Calculated properties

1. a bilayer of α-In2Se3 (fourfold side up) on α-In2Se3 (fourfold side down) sliding from AbBcA BaCcB to AbBcA CbAaC stacking, under a vertical pressure of 1 GPa, sites lettered from the bottom, anions in capitals: r2SCAN+rVV10 (remark: not checked against measurements; a layer's own planes slip at some shifts, so it may keep its form only by symmetry; a change to the β form may be easier than sliding) interlayer slip barrier 33.82 meV per unit cell, interlayer sliding barrier per unit area 2.407 meV Å⁻²